Computed values

(001)Si/SiO2 structure (model no. 3), Si atom (bonded to 1 H at 1.47 Å, 2 O at 1.62 to 1.76 Å and 1 Si at 2.31 Å; bonded to the added H; 0.2 Å into the Si from the interface) at interstitial H (charge +1; 0.5 Å into the amorphous SiO2 from the interface) in a stack; r2SCAN ΔSCF on HSE06 geometries (remark: atoms' shifts narrowly missed their lab check; one small model of the interface; includes a wider rearrangement of the stack; the frozen core made Si's shifts 12% too large in test molecules); core-level Si 2p binding-energy shift (relative to the mean line inside the Si without the defect) 2.86 eV